Calculated properties

Formula	Case	Theory	Remark	High-frequency dielectric constant perpendicular to the c axis	out-of-plane optical dielectric constant (parallel to c)
wurtzite-type ZnO with beryllium substituted on 8.33% of the cation sites	(0001) thin film under -3% biaxial strain, one quasirandom Zn₄₄Be₄O₄₈ supercell	DFT-PBEsol	the same calculation in r2SCAN+rVV10 missed its lab check	4.81	5.04
wz-AlN:Ca,Si with 8.33% Ca and 8.33% Si as percentages of all cation sites	(0001) thin film under -2% biaxial strain, one quasirandom Al₄₀Ca₄Si₄N₄₈ supercell	DFT-PBEsol	the same calculation in r2SCAN+rVV10 missed its lab check	4.69	4.95